DFT results

Calculations on In2O3 (Ia-3) with Br on 1.04% of the O sites (4.8×10²⁰ cm⁻³) (periodic array of neutral dopants, at the undoped r2SCAN lattice, no spin-orbit coupling) with LAK on r2SCAN geometries (remark: not checked against measurements) yield a Fermi level position above the conduction band edge of the undoped host in the rigid-band approximation (RBA) at the same electron count of 0.813 eV and a D(E<sub>F</sub>) for rigid bands of the pure host at matched electron density of 1.1e+21 per eV per cm³.
Calculations on MoBr<sub>4</sub>_ads + H_ads → MoBr<sub>3</sub>_ads + HBr_ads on mixed Mo/Si-terminated tetragonal MoSi<sub>2</sub>(110) with harmonic transition-state theory on RPBE//rev-vdW-DF2 (remark: the saddle is only one stage's, and another may be higher; DFT didn't follow the whole path; the saddle is mainly another motion than the bond's breaking) yield a log10 of the forward rate constant in s⁻¹ at 200 °C, per site at unit coverages of -6.6, a log10 of the forward rate constant in s⁻¹ at 300 °C, per site at unit coverages of -3.2, a log10 of the forward rate constant in s⁻¹ at 400 °C, per site at unit coverages of -0.7 and a log10 of the site-normalized backward rate constant in s⁻¹ at unit coverages, 300 °C of 8.3.